DFT results

Task: estimate the transition-state theory on r2SCAN+rVV10 (no better than guessing on published processes) result for the initial uptake of MoCl5 after the inhibitor (dimethylamino)trimethylsilane (100 Pa; a layer with a one-molecule gap in each cell wherever it stays) on bare Mo(110) versus amorphous SiO2 with 4.1 F per nm² (P_prec = 10 Pa) (remark: this method missed its lab check on sticking probabilities; first steps on ideal surfaces, not a film's selectivity; one patch of a glass that a learned potential made; the limits are for a further step that takes 1 s or no time; the slab has a lower form; this approach missed its lab check on selectivity; uptake on Mo(110) may be too high; uptake on fluorinated SiO2 is rough).
Answer: lower limit of log10 of the uptake rate on Mo(110) over that on fluorinated SiO2 (250 °C) 10.7, lower limit of log10 of the uptake rate on Mo(110) over that on fluorinated SiO2 (400 °C) 9.4, lower limit of log10 of the uptake rate on Mo(110) over that on fluorinated SiO2 (550 °C) 8.6, upper limit of log10 of the uptake rate on Mo(110) over that on fluorinated SiO2 (250 °C) 13.8, upper limit of log10 of the uptake rate on Mo(110) over that on fluorinated SiO2 (400 °C) 14.8 and upper limit of log10 of the uptake rate on Mo(110) over that on fluorinated SiO2 (550 °C) 15.4